| formula | space group | case | theory | nearest-neighbor distance averaged over all atoms [angstrom] | slab thickness d between the centres of the outermost atoms [angstrom] | minimum distance between any two atoms [angstrom] |
|---|---|---|---|---|---|---|
| ordered Li2Ge0.5Si0.5S3 | Cm | (010) slab, t_film = 17.7 Å | DFT (PBE) | 2.247 | 15.71 | 2.084 |
| CCaFKO3 | P-6m2 | (11-20) slab, t_film = 12.9 Å | DFT (PBE) | 1.782 | 12.37 | 1.269 |